1. 2H-AlN, Y dopant on an Al site next to a B dopant on an Al site (YAl–BAl), in its lowest form at each charge: r2SCAN (remark: not checked against measurements) relaxation volume (charge -1, Fermi level at the valence band top) 8.7 Å³, relaxation volume (charge -1, Fermi level at the conduction band bottom) 2.0 Å³, slope of the formation energy with tensile biaxial strain in the (001) plane (charge -1, Fermi level at the valence band top) -416 meV/%, slope of the formation energy with tensile strain under uniaxial stress along [100] (charge -1, Fermi level at the valence band top, minimum over orientations) -208 meV/%, slope of the formation energy with tensile strain under uniaxial stress along [100] (charge -1, Fermi level at the valence band top, maximum over orientations) -29 meV/%
2. diamond cubic Si (space group Fd-3m), Pt on Si's site next to interstitial F, in its lowest form at each charge: r2SCAN relaxation volume (charge 0) 11.3 Å³, slope of the formation energy with tensile biaxial strain in the (001) plane (charge 0, minimum over orientations) -129 meV/%, slope of the formation energy with tensile biaxial strain in the (001) plane (charge 0, maximum over orientations) -2 meV/%, slope of the formation energy with tensile strain under uniaxial stress along [110] (charge 0, minimum over orientations) -130 meV/%, slope of the formation energy with tensile strain under uniaxial stress along [110] (charge 0, maximum over orientations) 9 meV/%
3. Nb3Al (space group Pm-3n), rearranged configuration of C initially on the Al site: r2SCAN (remark: the lattice has imaginary phonons in one or more functionals; a host atom left its site as it relaxed; probably only metastable against splitting into two defects) relaxation volume (216-site supercell) -0.2 Å³, distance from the defect atom to the nearest Nb atom 2.08 Å, distance from the C defect atom to the center of the site where it began 1.05 Å, Bader charge of the C defect atom -1.75 e
4. zinc-blende GaAs (space group F-43m), Cr on Ga's site, in its lowest form at each charge: DD-r2SCAN relaxation volume (charge -1, Fermi level at the valence band top) 3.5 Å³, relaxation volume (charge -1, Fermi level at the conduction band bottom) -14.7 Å³, slope of the formation energy with tensile biaxial strain in the (001) plane (charge -1, Fermi level at the valence band top, minimum over orientations) -80 meV/%, slope of the formation energy with tensile biaxial strain in the (001) plane (charge -1, Fermi level at the valence band top, maximum over orientations) 12 meV/%, slope of the formation energy with tensile strain under uniaxial stress along [110] (charge -1, Fermi level at the valence band top, minimum over orientations) -39 meV/%, slope of the formation energy with tensile strain under uniaxial stress along [110] (charge -1, Fermi level at the valence band top, maximum over orientations) 6 meV/%
5. rock-salt MgO, Sc dopant on a Mg site next to a B dopant on a Mg site (ScMg–BMg), in its lowest form at each charge: HSE06 (remark: not checked against measurements) relaxation volume (charge 0) 10.9 Å³, slope of the formation energy with tensile biaxial strain in the (001) plane (charge 0, minimum over orientations) -199 meV/%, slope of the formation energy with tensile biaxial strain in the (001) plane (charge 0, maximum over orientations) -75 meV/%, slope of the formation energy with tensile strain under uniaxial stress along [110] (charge 0, minimum over orientations) -168 meV/%, slope of the formation energy with tensile strain under uniaxial stress along [110] (charge 0, maximum over orientations) 18 meV/%
6. cubic Sc2O3 (space group Ia-3), Mg on Sc's site next to N on O's site, in its lowest form at each charge: HSE06 (remark: not checked against measurements) relaxation volume (charge +1, Fermi level at the valence band top) 1.5 Å³, relaxation volume (charge +1, Fermi level at the conduction band bottom) 2.8 Å³
7. monoclinic HfO2 (space group P21/c), Sr on Hf's site next to Ti on Hf's site, in its lowest form at each charge: r2SCAN (remark: not checked against measurements) relaxation volume (charge -2, Fermi level at the valence band top) 12.9 Å³, relaxation volume (charge -2, Fermi level at the conduction band bottom) 11.2 Å³, slope of the formation energy with tensile biaxial strain in the (001) plane (charge -2, Fermi level at the valence band top) -180 meV/%, slope of the formation energy with tensile strain under uniaxial stress along [100] (charge -2, Fermi level at the valence band top) -143 meV/%
8. theta-Al2O3 (space group C2/m), N dopant on an O site next to a Hf dopant on an Al site (NO–HfAl), in its lowest form at each charge: DD-r2SCAN (remark: not checked against measurements) relaxation volume (charge -2, Fermi level at the valence band top) 16.2 Å³, relaxation volume (charge -2, Fermi level at the conduction band bottom) 1.7 Å³, slope of the formation energy with tensile biaxial strain in the (001) plane (charge -2, Fermi level at the valence band top) -374 meV/%, slope of the formation energy with tensile strain under uniaxial stress along [100] (charge -2, Fermi level at the valence band top) -137 meV/%
9. hexagonal La2O3, N dopant on an O site next to an Al dopant on a La site (NO–AlLa), in its lowest form at each charge: HSE06 (remark: an unsure charge correction; not checked against measurements) relaxation volume (charge +4, Fermi level at the valence band top) 10.9 Å³, relaxation volume (charge +4, Fermi level at the conduction band bottom) 14.2 Å³
10. 4H-SiC (space group P6_3mc), B dopant on a C site next to an As dopant on a Si site (BC–AsSi), in its lowest form at each charge: DD-r2SCAN (remark: not checked against measurements) relaxation volume (charge +1, Fermi level at the valence band top) 6.5 Å³, relaxation volume (charge +1, Fermi level at the conduction band bottom) 6.9 Å³, slope of the formation energy with tensile biaxial strain in the (001) plane (charge +1, Fermi level at the valence band top) -171 meV/%, slope of the formation energy with tensile strain under uniaxial stress along [100] (charge +1, Fermi level at the valence band top, minimum over orientations) -97 meV/%, slope of the formation energy with tensile strain under uniaxial stress along [100] (charge +1, Fermi level at the valence band top, maximum over orientations) -11 meV/%
11. IrAl (space group Pm-3m), I_i diffusion, at the highest saddle for diffusion in three dimensions, I next to 3 Al and 5 Ir, host Al displaced off the lattice sites: r2SCAN (remark: the real crystal is probably full of vacancies, unlike this ideal one; rough, from a coarse k-mesh) relaxation volume 43.8 Å³
12. quartz (SiO2) (space group P3_221), C dopant on a Si site next to a C dopant on an O site (CSi–CO), in its lowest form at each charge: r2SCAN (remark: not checked against measurements) relaxation volume (charge +2, Fermi level at the valence band top) -24.2 Å³, relaxation volume (charge +2, Fermi level at the conduction band bottom) 5.6 Å³, slope of the formation energy with tensile biaxial strain in the (001) plane (charge +2, Fermi level at the valence band top) 199 meV/%, slope of the formation energy with tensile strain under uniaxial stress along [100] (charge +2, Fermi level at the valence band top, minimum over orientations) 35 meV/%, slope of the formation energy with tensile strain under uniaxial stress along [100] (charge +2, Fermi level at the valence band top, maximum over orientations) 149 meV/%
13. argutite (GeO2), Al dopant on a Ge site next to an Al dopant on a Ge site (AlGe–AlGe), in its lowest form at each charge: HSE06 (remark: not checked against measurements) relaxation volume (charge -1, Fermi level at the valence band top) 0.0 Å³, relaxation volume (charge -1, Fermi level at the conduction band bottom) -8.5 Å³
14. β-Si3N4, Ti dopant on a Si site next to a P dopant on a Si site (TiSi–PSi), in its lowest form at each charge: r2SCAN (remark: not checked against measurements) relaxation volume (charge +1, Fermi level at the valence band top) 3.8 Å³, relaxation volume (charge +1, Fermi level at the conduction band bottom) 6.1 Å³, slope of the formation energy with tensile biaxial strain in the (001) plane (charge +1, Fermi level at the valence band top) -39 meV/%, slope of the formation energy with tensile strain under uniaxial stress along [100] (charge +1, Fermi level at the valence band top, minimum over orientations) -33 meV/%, slope of the formation energy with tensile strain under uniaxial stress along [100] (charge +1, Fermi level at the valence band top, maximum over orientations) 4 meV/%
15. zinc-blende SiGe (space group F-43m), W dopant on a Si site (WSi), an ordered alloy, in its lowest form at each charge: DD-r2SCAN (remark: the same atoms are lower as another defect; the spin is unsure; not checked against measurements) relaxation volume (charge -1, Fermi level at the valence band top) 6.6 Å³, relaxation volume (charge -1, Fermi level at the conduction band bottom) 9.2 Å³, slope of the formation energy with tensile biaxial strain in the (001) plane (charge -1, Fermi level at the valence band top, minimum over orientations) -59 meV/%, slope of the formation energy with tensile biaxial strain in the (001) plane (charge -1, Fermi level at the valence band top, maximum over orientations) -20 meV/%, slope of the formation energy with tensile strain under uniaxial stress along [110] (charge -1, Fermi level at the valence band top, minimum over orientations) -28 meV/%, slope of the formation energy with tensile strain under uniaxial stress along [110] (charge -1, Fermi level at the valence band top, maximum over orientations) -10 meV/%
16. Cu2O (space group Pn-3m), Cl on O's site next to Cl on O's site, in its lowest form at each charge: r2SCAN (remark: not checked against measurements) relaxation volume (charge -1, Fermi level at the valence band top) -9.7 Å³, relaxation volume (charge -1, Fermi level at the conduction band bottom) -12.6 Å³
17. wurtzite GaN (space group P6_3mc), H in an interstitial position next to an In dopant on a Ga site (H_i–In_Ga), in its lowest form at each charge: HSE06 (remark: not checked against measurements) relaxation volume (charge +1, Fermi level at the valence band top) 10.5 Å³, relaxation volume (charge +1, Fermi level at the conduction band bottom) 16.6 Å³, slope of the formation energy with tensile biaxial strain in the (001) plane (charge +1, Fermi level at the valence band top) -208 meV/%, slope of the formation energy with tensile strain under uniaxial stress along [100] (charge +1, Fermi level at the valence band top, minimum over orientations) -102 meV/%, slope of the formation energy with tensile strain under uniaxial stress along [100] (charge +1, Fermi level at the valence band top, maximum over orientations) -55 meV/%
18. wurtzite ZnO (space group P63mc), Ag on Zn's site, in its lowest form at each charge: DD-r2SCAN (remark: not checked against measurements) relaxation volume (charge 0) 6.9 Å³, slope of the formation energy with tensile biaxial strain in the (001) plane (charge 0) -111 meV/%, slope of the formation energy with tensile strain under uniaxial stress along [100] (charge 0) -30 meV/%
19. fluorite CaF2, Sn in an interstitial position (Sn_i), in the lowest form on its migration path: DD-r2SCAN (remark: depends on the cell's size; a rival form or path lies close; not checked against measurements) relaxation volume (charge 0) 32.2 Å³
20. cubic BAs (space group F-43m), Si dopant on a B site next to a Si dopant on an As site (SiB–SiAs), in its lowest form at each charge: DD-r2SCAN (remark: not checked against measurements) relaxation volume (charge 0) 11.6 Å³, slope of the formation energy with tensile biaxial strain in the (001) plane (charge 0) -161 meV/%, slope of the formation energy with tensile strain under uniaxial stress along [110] (charge 0, minimum over orientations) -83 meV/%, slope of the formation energy with tensile strain under uniaxial stress along [110] (charge 0, maximum over orientations) -75 meV/%
21. beta-Ga2O3, Zn dopant on a Ga site next to a S dopant on an O site (ZnGa–SO), in its lowest form at each charge: HSE06 (remark: not checked against measurements) relaxation volume (charge +3, Fermi level at the valence band top) 20.1 Å³, relaxation volume (charge +3, Fermi level at the conduction band bottom) 42.3 Å³, slope of the formation energy with tensile biaxial strain in the (001) plane (charge +3, Fermi level at the valence band top) -117 meV/%, slope of the formation energy with tensile strain under uniaxial stress along [100] (charge +3, Fermi level at the valence band top) 73 meV/%
22. baddeleyite (ZrO2), F in an interstitial position next to a Ti dopant on a Zr site (F_i–Ti_Zr), in its lowest form at each charge: r2SCAN (remark: not checked against measurements) relaxation volume (charge -1, Fermi level at the valence band top) -2.2 Å³, relaxation volume (charge -1, Fermi level at the conduction band bottom) -2.3 Å³, slope of the formation energy with tensile biaxial strain in the (001) plane (charge -1, Fermi level at the valence band top) 101 meV/%, slope of the formation energy with tensile strain under uniaxial stress along [100] (charge -1, Fermi level at the valence band top) 30 meV/%
23. tetragonal rutile SnO2, Sn vacancy next to a Nb dopant on a Sn site (VSn–NbSn), in the lowest form on its migration path: r2SCAN (remark: not checked against measurements) relaxation volume (charge -3, Fermi level at the valence band top) 7.7 Å³, relaxation volume (charge -3, Fermi level at the conduction band bottom) -18.0 Å³
24. zinc-blende AlAs (space group F-43m), Be dopant on an Al site next to a Be dopant on an Al site (BeAl–BeAl), in its lowest form at each charge: HSEsol (remark: not checked against measurements) relaxation volume (charge 0) -13.3 Å³, slope of the formation energy with tensile biaxial strain in the (001) plane (charge 0, minimum over orientations) 18 meV/%, slope of the formation energy with tensile biaxial strain in the (001) plane (charge 0, maximum over orientations) 162 meV/%, slope of the formation energy with tensile strain under uniaxial stress along [110] (charge 0, minimum over orientations) -20 meV/%, slope of the formation energy with tensile strain under uniaxial stress along [110] (charge 0, maximum over orientations) 123 meV/%
25. Mo2C (space group Pbcn), S_i diffusion, at rest S takes a site of C and pushes that atom out, at the highest saddle for diffusion within the (010) plane, S next to 6 Mo and 2 C, host C displaced off the lattice sites: r2SCAN (remark: rough, from a coarse k-mesh) relaxation volume 16.3 Å³
26. Ni2Si (space group Pnma), S_i diffusion, at the highest saddle for diffusion within the (001) plane, S next to 4 Ni and 2 Si, host Si displaced off the lattice sites: r2SCAN (remark: rough, from a coarse k-mesh) relaxation volume 23.2 Å³
27. HfZrO4 (space group Pc), Ti dopant on a Hf site next to a Sr dopant on a Hf site (TiHf–SrHf), an ordered alloy, in its lowest form at each charge: r2SCAN (remark: not checked against measurements) relaxation volume (charge -2, Fermi level at the valence band top) 12.0 Å³, relaxation volume (charge -2, Fermi level at the conduction band bottom) 7.9 Å³, slope of the formation energy with tensile biaxial strain in the (001) plane (charge -2, Fermi level at the valence band top) -189 meV/%, slope of the formation energy with tensile strain under uniaxial stress along [100] (charge -2, Fermi level at the valence band top) -31 meV/%
28. AuAl2 (space group Fm-3m), C at a vacancy of Au near Au on Al's site: r2SCAN relaxation volume (192-site supercell) -9.4 Å³, distance from the defect atom to the nearest Al atom 2.08 Å, Bader charge of the C defect atom -2.55 e
29. zinc-blende GaP (space group F-43m), Zn dopant on a Ga site next to a Cd dopant on a Ga site (ZnGa–CdGa), in its lowest form at each charge: DD-r2SCAN (remark: the pair may not be bound; not checked against measurements) relaxation volume (charge -2, Fermi level at the valence band top) 8.9 Å³, relaxation volume (charge -2, Fermi level at the conduction band bottom) 14.6 Å³, slope of the formation energy with tensile biaxial strain in the (001) plane (charge -2, Fermi level at the valence band top, minimum over orientations) -60 meV/%, slope of the formation energy with tensile biaxial strain in the (001) plane (charge -2, Fermi level at the valence band top, maximum over orientations) -52 meV/%, slope of the formation energy with tensile strain under uniaxial stress along [110] (charge -2, Fermi level at the valence band top, minimum over orientations) -29 meV/%, slope of the formation energy with tensile strain under uniaxial stress along [110] (charge -2, Fermi level at the valence band top, maximum over orientations) -25 meV/%
30. cubic Y2O3 (space group Ia-3), N on O's site next to N on O's site, in its lowest form at each charge: r2SCAN (remark: not checked against measurements) relaxation volume (charge +2, Fermi level at the valence band top) 6.7 Å³, relaxation volume (charge +2, Fermi level at the conduction band bottom) 15.4 Å³
31. HfSiO4 (space group I4_1/amd), Fe dopant on a Hf site (FeHf), in its lowest form at each charge: r2SCAN (remark: the spin is unsure; not checked against measurements) relaxation volume (charge 0) -2.7 Å³
32. bixbyite In2O3 (space group Ia-3), O self-interstitial next to a Sn dopant on an In site (O_i–Sn_In), in its lowest form at each charge: DD-r2SCAN (remark: the pair may not be bound; not checked against measurements) relaxation volume (charge +2, Fermi level at the valence band top) 9.0 Å³, relaxation volume (charge +2, Fermi level at the conduction band bottom) 20.4 Å³